isolated slab with 6 metal-atom layers built from bulk ferroelectric Pca21 Hf0.5Zr0.5O2 in the (100) orientation, P along c, Hf and Zr in alternate planes, 1×2 periodicity, bare slab, doping 2 Lu_Hf and 1 V_O per 51 Å², dopant sites in the second cation plane from the face with the lower vacuum level before doping
functional: r²SCAN on r²SCAN+rVV10 geometries
remark: the same calculation in r2SCAN+rVV10 missed its lab check; the doped film is only metastable; includes a rearrangement of a face with the dopants in the middle
Lu segregation energy from the middle of the slab, negative values favourable: -0.070 eV per Lu

isolated slab with 6 metal-atom layers built from bulk ferroelectric Pca21 ZrO2 in the (001) orientation, polar c axis, 1×2 cell, 2 OH⁻ on the P+ face and 2 H⁺ on the P− face, 2 Lu_Zr + 1 V_O per 53 Å² cell, Lu in the outermost cation layer of the P+ face
functional: one-shot HSE06 on r²SCAN+rVV10 orbitals and geometries
remark: the same calculation in r2SCAN+rVV10 missed its lab check; the doped film is only metastable with the dopants in the middle; includes a rearrangement of a face with the dopants in the middle
Lu segregation energy from the middle of the slab, negative values favourable: 0.043 eV per Lu

freestanding rutile-type TiO2 (P42/mnm) nanosheet with (110) faces and a thickness of 6 cation layers, 2×1, bare, 2 Lu for Ti and 1 O vacancy per cell (38 Å²), dopants in the cation layer just beneath the outermost one
functional: PBEsol on r²SCAN+rVV10 geometries
remark: the same calculation in r2SCAN+rVV10 missed its lab check
Lu segregation energy from the middle of the slab, negative values favourable: -0.486 eV per Lu